[LDA (VWN)] MnSe (space group P-3m1, trigonal): net moment = 0.00 μB per atom
[PBEsol] CaTi2O4-type Fe3O4, under an applied pressure of 15 GPa (remark: not the ground state): net moment = 1.19 μB per atom [measured: Fe3O4 (Fd-3m) at ambient pressure: saturation moment per atom = 0.586 μB (approximate)]